Calculated properties

crystal; functional; result
MoOCl3 on (110)-oriented tetragonal MoSi2 with a mixed Mo/Si terminating layer; rev-vdW-DF2; "shortest bond from adsorbate Mo to surface Si 2.50 Å; shortest bond from adsorbate Mo to surface Mo 2.87 Å; shortest bond from adsorbate Cl to surface Mo 2.53 Å; shortest bond from adsorbate O to surface Mo 2.05 Å; longest Mo-Cl bond length within the adsorbate 2.50 Å; Mo-O bond length within the adsorbate 1.82 Å"
MoOI adsorbed on Si-terminated Mo3Si(110); rev-vdW-DF2; "shortest bond from adsorbate Mo to surface Si 2.45 Å; shortest bond from adsorbate Mo to surface Mo 2.66 Å; shortest bond from adsorbate I to surface Mo 3.01 Å; shortest bond from adsorbate O to surface Si 1.75 Å; shortest bond from adsorbate O to surface Mo 2.25 Å; Mo-I bond length within the adsorbate 2.81 Å"